DFT results

With PBE+D3(BJ), we obtain for Bi3SbSeTe5 (Cm, #8) (biaxial ε_∥ = -1%, (100) plane) a maximum first-shell Se–neighbour separation r_max of 2.898 Å and a lattice strain perpendicular to the (100) planes of 1.142 %.

Calculations on Pb2GeSi5 (Cm, #8) (-1% [010] uniaxial strain) with r2SCAN+rVV10 yield a calculated electronic band gap of 0.00 eV.